First-principles data

HSE06 hybrid DFT gives Rb2HOBr [P21/m] a calculated electronic band gap of 4.99 eV.

HSE06 hybrid DFT predicts that NaLi4NBr2 [R-3m] has a calculated electronic band gap of 2.53 eV.

HSE06 hybrid DFT predicts that CsRbTl2Hg2S4 [P2] has a calculated electronic band gap of 2.46 eV.

mBEEF gives SnGe [C2/m, No. 12] (at a pressure of 4 GPa) a calculated electronic band gap of 0.00 eV.

DD-PBE0 gives Cd2BeZnS2Se2 [Pm, No. 6] a calculated electronic band gap of 2.79 eV.

HSE06 hybrid DFT gives Zr6Al3CN2 [C2/m, No. 12] a calculated electronic band gap of 0.00 eV.

HSE06 hybrid DFT gives ZnCdSb2P2 [P1, No. 1] a calculated electronic band gap of 0.50 eV.

HSE06 hybrid DFT gives Mg3Hf2TiIr3Ga3 [Imm2, No. 44] (+3.6% isotropic strain within the (001) plane) a calculated electronic band gap of 1.41 eV.